Nitrogen on the boron site in scandium rhodium zinc boride Sc₂Rh₅ZnB₂ in P4/mbm (substituted fraction x = 1/8) was studied in HSE06, where its substitutional energy equals 3.06 eV.